{"compound": "the gas-phase reaction SiH(CH3)3 → Si(CH3)2 + CH4", "method": "rev-vdW-DF2//PBE0-D3(BJ)", "remark": "the same calculation in ωB97M-V missed its lab check on main-group barriers", "activation enthalpy of an individual reaction step at 298 K [kJ/mol]": 279.6}
{"compound": "tetragonal polymorph of ZrO2 (P42/nmc)", "system": "polar-phase (111) in-plane lattice, ε∥ = +1%, this phase in its lowest-energy epitaxial orientation", "method": "r2SCAN+rVV10", "ECN of Zr": 6.5, "mean interatomic distance from Zr to its bonded neighbors [Å]": 2.153, "ECN of O": 3.2, "mean interatomic distance from O to its bonded neighbors [Å]": 2.153}
{"compound": "gas-phase dissociation GaH2(OtBu)⁺ → GaH2⁺ + OtBu", "method": "ωB97M-V//ωB97X-D3(BJ)", "remark": "not checked against measurements", "ΔE of dissociation at 0 K [eV]": 2.04}
{"compound": "amorphous In-Ga mixed oxide with a molar In-to-Ga ratio of 1:1", "system": "Ga atom (with a share of the trapped electrons; neighbours O at 1.82, 1.86 and 1.90 Å; nearest metal In at 2.60 Å; 4.5 Å from the defect) at interstitial H (charge -1; as a hydroxyl; nearest metals Ga at 2.5 Å, In at 2.6 Å, In at 2.8 Å, In at 2.9 Å and In at 3.0 Å)", "method": "LAK ΔSCF on r2SCAN geometries", "remark": "not checked against measurements; a learned potential made the glass; metals trap two of the electrons, and in HSE06 such forms are almost never as stable as charge +1; includes a lasting rearrangement of the glass; without the cell's charged background, about 0.2 eV higher per unit of positive charge", "Ga 2p core-level binding energy shift relative to the Ga average in the defect-free film [eV]": -0.87}